Simulation summary

PBEsol+DMFT run on AlNiNO (space group P4/nmm, #129) finished: largest paramagnetic-state d-shell local moment at long times = 0.245 μ_B, maximum instantaneous local moment of a d shell = 1.202 μ_B, quasiparticle mass enhancement 1/Z = 1.465
HISS+SOC run on AlPdMg₃ (space group Pmmn, #59) finished: calculated band gap E_g = 0.0 eV